Computed values

Pt3ZnMgSi (R3m, No. 160)
functional: rev-vdW-DF2
remark: doubtful: it includes the strain energy of another functional's geometry
energy relative to the composition-weighted average of Mg2Pt3Si and Zn2Pt3Si in their R-3m forms: -13.20 meV per atom